Simulation summary

PBE+D3(BJ) run on α-SnO (P4/nmm), sheet, 1 layer finished: cleaving energy = 0.5 J/m2